DFT results

At the HSE06+D3(BJ) level, rhombohedral Bi₂Se₃ (+2.4% uniaxial strain along [11-20]) shows a lowest zone-centre optic mode frequency (negative when imaginary) of 43.22 cm-1.